- BiAlAsO6 (space group P-31c), holes: HSE06 + spin-orbit coupling Seebeck coefficient at 900 K (doping 1e+18 per cm³) 9 μV/K, Seebeck coefficient at 900 K (doping 1e+19 per cm³) 10 μV/K, Seebeck coefficient at 900 K (doping 1e+20 per cm³) 11 μV/K, Seebeck coefficient at 900 K (doping 1e+21 per cm³) 18 μV/K
- ZrAsO4 (space group Cm), at 300 K: DFT (r2SCAN) median free path (heat carriers) 25 nm, median speed (heat carriers) 2.8 km/s, median lifetime (heat carriers) 7.8 ps
- hexagonal ZrBeSi (space group #194): r²SCAN + spin-orbit coupling (remark: The undoped crystal's own electrons and holes change the coefficient by 10 μV/K or more up to 10²¹ per cm³ at 300 K, up to 10²¹ at 600 K and up to 10²¹ at 900 K, and the second set's often at heavier doping and lower temperature too. Those values, of which some even have their sign reversed, hang on the overlap, and on giving electrons and holes the same relaxation time. HSE06 gives these bands no gap) undoped conductivity over relaxation time (a, 300 K) 110 ×10¹⁸ per Ω m s, undoped conductivity over relaxation time (a, 600 K) 130 ×10¹⁸ per Ω m s, undoped conductivity over relaxation time (a, 900 K) 150 ×10¹⁸ per Ω m s, undoped conductivity over relaxation time (c, 300 K) 130 ×10¹⁸ per Ω m s, undoped conductivity over relaxation time (c, 600 K) 140 ×10¹⁸ per Ω m s, undoped conductivity over relaxation time (c, 900 K) 160 ×10¹⁸ per Ω m s
- monoclinic HgZnTe2 (space group #8): r²SCAN and r²SCAN+rVV10 electronic permittivity 10.4, ionic permittivity 5.20, refractive index 3.23, birefringence 0.050, reflectance below the gap 0.278, electronic polarisability 22.6 Å³ per formula unit
- tetragonal MgZrNi2Sb2 (space group #122): DFT (r2SCAN) electronic permittivity 18.6, ionic permittivity 4.94, refractive index 4.32, birefringence 0.065, reflectance below the gap 0.389, electronic polarisability 22.9 Å³ per formula unit
- tetragonal BeZnGe2As4 (space group #82), hole-type charge carriers: HSE06 + spin-orbit coupling highest power factor over relaxation time (with a coefficient of at least 100 microvolt per K, 300 K) 6.2 ×10¹⁰ W/(m K² s), highest power factor over relaxation time (with a coefficient of at least 100 microvolt per K, 600 K) 27 ×10¹⁰ W/(m K² s), highest power factor over relaxation time (with a coefficient of at least 100 microvolt per K, 900 K) 57 ×10¹⁰ W/(m K² s)
- YAuPb (space group F-43m): HSE06 + spin-orbit coupling undoped Seebeck coefficient with scattering by density of states (300 K) 54 μV/K, undoped Seebeck coefficient with scattering by density of states (600 K) 41 μV/K, undoped Seebeck coefficient with scattering by density of states (900 K) 31 μV/K
- SrAlSi5O2N7 (space group P1): DFT (r2SCAN) (remark: signs depend on the cell's orientation) second-harmonic coefficient (d13) -0.40 pm/V, second-harmonic coefficient (d33) 0.13 pm/V, second-harmonic coefficient (d11) -0.11 pm/V, second-harmonic coefficient (d14) -0.04 pm/V
- monoclinic CaVSi2O6 (space group #15): r²SCAN+U isochoric specific heat at 298 K 0.687 J/(g K)
- LaAg3Al2 (space group P6/mmm): DFT (r2SCAN) nearest neighbours (Ag–Al) 2.70 Å, nearest neighbours (La–Al) 3.31 Å
- 4H-SiC: DFT (r2SCAN) (remark: signs depend on the cell's orientation) ions' part of the Pockels coefficient (r51) -0.25 pm/V, ions' part of the Pockels coefficient (r13) -0.29 pm/V, ions' part of the Pockels coefficient (r33) 0.72 pm/V
- tetragonal Zn4MnTe4Se (space group #82), at 300 K: r²SCAN+rVV10 frequency below which heat is carried in 100 nm grains (50%) 45 cm-1, frequency below which heat is carried in 100 nm grains (90%) 93 cm-1
- Sr3BiO6 (space group R-3): DFT (r2SCAN) vibrational free energy (50 K) 46 meV/atom, vibrational free energy (100 K) 44 meV/atom, vibrational free energy (200 K) 30 meV/atom, vibrational free energy (298 K) 6 meV/atom, vibrational free energy (600 K) -105 meV/atom, vibrational free energy (1000 K) -310 meV/atom
- trigonal CaMg2Sb2 (space group #164), at 600 K: r²SCAN+rVV10 lattice thermal conductivity within one 100 nm grain (a) 2.1 W/(m K), lattice thermal conductivity within one 100 nm grain (b) 2.1 W/(m K), lattice thermal conductivity within one 100 nm grain (c) 1.7 W/(m K)
- orthorhombic Cs3AsO4 (space group #62): DFT (r2SCAN) isochoric specific heat at 298 K 0.311 J/(g K)
- orthorhombic Cu2CdSiSe2S2 (space group #42): DFT (r2SCAN) electron Frohlich coupling 0.354, electron polaron binding 9.8 meV, electron polaron mass 0.18 m_e, hole Frohlich coupling 0.736, hole polaron binding 20 meV, mean longitudinal polar phonon 27 meV